| Compound | System | Method | Remark | Shortest Cl–H distance between the molecule and an inhibitor (Cl in the molecule, H in the inhibitor) [Å] | Precursor Mo height above the top non-hydrogen atom of the undisturbed layer [Å] | net molecular charge in the adsorbed state (Bader partitioning) [e] |
|---|---|---|---|---|---|---|
| TiN (100), bare | MoCl5 adsorbed on a full inhibitor layer of octylphosphonic acid (bound by OctPO3H2 → PC8H18O3* + ½ H2; 5.0 per nm²), 1.78 nm² cell | r2SCAN+rVV10 | the adsorbed precursor is ionized, so this holds only at about one per cell | 2.84 | 1.9 | -0.47 |
| Mo(110), with half a layer of O in threefold hollows (2×1) | MoCl5 adsorbed on a full inhibitor layer of aniline (bound by aniline → C6H6N* + ½ H2; 3.9 per nm²), 1.82 nm² cell | r2SCAN+rVV10 | the adsorbed precursor is ionized, so this holds only at about one per cell | 2.64 | 2.3 | -0.59 |